trigonal Fe₅MnSe₆ (P3̄m1), indium atom occupying an iron lattice site (InFe) (site 2 of 3), 20% In by DFT (LDA) → DOS within ~0.4 eV of EF 0.921 states/eV per atom, spin polarization around the Fermi energy -10.49 %, largest local spin magnetic moment μ_spin 2.780 μ_B
tetragonal AlCoAg (I4mm) by DFT-PBEsol → ΔHf -0.1 eV atom⁻¹
TaNb3 (Fm-3m), (110) surface, 11.7 Å film by PET-OMAD-S (machine-learned potential) → surface energy 2.2 J m⁻²
orthorhombic Cr₂MoGe₆ (C222), neutral missing germanium atom (VGe) (next to 2 Cr, 5 Ge and 3 Mo), 36-atom cell by DFT-PBE → average outward displacement of the defect's nearest neighbors -0.090 Å, displacement d_max of the most displaced host atom 0.330 Å
MoSSe, sheet by DFT-PBEsol (remark: doubtful) → ionization potential 5.4 eV
pyrite-type RuS2 (Pa-3), (001) surface, 11.2 Å film by DFT-HSE06 → calculated smallest valence-to-conduction band gap at the same k-point 2.125 eV; vs experimental value: bulk RuS2 (Pa-3): smallest direct gap = 1.85 eV
rhombohedral Li₆SbBi (R3̄m), tin atom occupying a bismuth lattice site (SnBi), under -0.5% of biaxial strain in the (0001) plane ({111} on the underlying cubic axes), 1 in 4 by DFT-PBEsol (remark: doubtful) → total magnetic moment per cell 0.389 μ_B, largest local spin magnetic moment μ_spin 0.039 μ_B
Mg7CdZn2S6Se4 (P1) by DFT-PBE → directional harmonic mean hole mass ⟨1/mh*⟩⁻¹ 0.758 m₀
cubic TiZrSrBaO₆ (F4̄3m) by DFT-PBEsol → directional harmonic mean hole mass ⟨1/mh*⟩⁻¹ 1.223 m₀
Pb5SSe4 (Immm), P substituting for Se (site 1 of 2), 25% P by DFT-r2SCAN → lattice parameter a 4.260 Å, b-axis lattice constant 6.030 Å, c lattice constant 21.66 Å, average distance from the impurity site to the 6 nearest atoms 2.945 Å, volumetric strain based on volume per atom -3.841 %
monoclinic TiHfSi₂(010) slab (P2₁/m), 3.7 Å film by WC (remark: doubtful: it includes the strain energy of another functional's geometry) → surface energy 2.1 J m⁻²
orthorhombic ZrAsP (Pmc2₁) by DFT-PBEsol → ΔHf -1.0 eV atom⁻¹
monoclinic ZrSSe (Cm), 2D sheet, 2 layers by rVV10 → electron affinity χ 5.3 eV
monoclinic NbTa₃O₁₀ (Pm), fluorine atom occupying an oxygen lattice site (FO) (site 8 of 10), 10% F by DFT-PBEsol (remark: doubtful) → total magnetic moment per cell 0.428 μ_B, largest local spin magnetic moment μ_spin 0.333 μ_B
orthorhombic Ga₅In₂P₇ (Imm2), cadmium atom occupying an indium lattice site (CdIn), 1 in 4 by DFT-PBEsol → energy of substitution 0.9 eV
monoclinic GaInSeTe (Cm), 2D sheet, 1 layer by PBE+D3(BJ) → electron affinity χ 4.1 eV